DFT results

According to vdW-DF3-opt1, a Ca₂GaSi(010) slab (Amm2, #38) (film 8.8 angstroms in thickness) has a near-Fermi-level density of states (DOS, window half-width ≈ 0.2 eV) of 0.484 states/eV per atom.

At the N12 level, Sr2NiZn3Ga4 (C222) shows a near-Fermi-level density of states (DOS, window half-width ≈ 0.4 eV) of 0.477 states/eV per atom.

According to HSE06 hybrid DFT, the (110) surface of Zn2SeTe (I-42d) (14.5 Å film) has a calculated Eg (direct) of 2.518 eV. In experiments on bulk ZnSe0.5Te0.5 (alloy, F-43m), the band gap is 2.12 eV.

According to M06-SX, a neutral Pd monovacancy in TiPdGe (F-43m, #216) (48 atoms/cell) has a calculated widest gap in the density of states around EF of 0.520 eV and a calculated energy of the lowest unoccupied state relative to the highest occupied state of 0.520 eV.

At the r2SCAN meta-GGA level, PtTeSe3S (P1) (remark: doubtful: it includes the strain energy of another functional's geometry) shows a formation energy of -0.2 eV atom⁻¹.

At the DFT (PBEsol) level, a neutral Sc vacancy (site 1 of 2) in Sc3NbPd12 (P4/mmm) (32-atom cell, from the pure elements) shows a ΔEf of 5.4 eV.

At the HSE06 hybrid DFT level, Cd incorporated on the Mg sublattice in MgHfZn₂ (Fm-3m, #225) (1/8 substitution) shows a near-Fermi-level density of states (DOS, window half-width ≈ 0.4 eV) of 0.268 states/eV per atom.

At the HSE06 hybrid DFT level, NaHg₂GaO₄ (I-42m, #121) shows a harmonic average of the effective mass of holes over crystal directions of 0.638 m₀.

According to DFT (PBEsol), Pt incorporated on the Ni sublattice (8-fold site) in Ti₃Ni₄ (R-3, #148) (1/16 substitution) has a near-Fermi-level density of states (DOS, window half-width ≈ 0.4 eV) of 0.898 states/eV per atom.

At the optB88-vdW level, Ba incorporated on the Rb sublattice in Rb₂ZrBr₆ (I4/m, #87) (1/8 substitution) shows a net magnetic moment of the simulation cell (spin only) of 0.999 μB and a largest local magnetic moment (spin contribution) of 0.182 μB.

At the r2SCAN-L level, the (110) surface of ScNbRuRh (F-43m) (13.4 Å film) shows a work function Φ of 4.2 eV.

At the r2SCAN meta-GGA level, a (110) slab of Gd₂Ge₂O₇ (gadolinium pyrogermanate) (C2/m, #12) (film 5.5 angstroms in thickness) shows an ionization potential of 6.7 eV.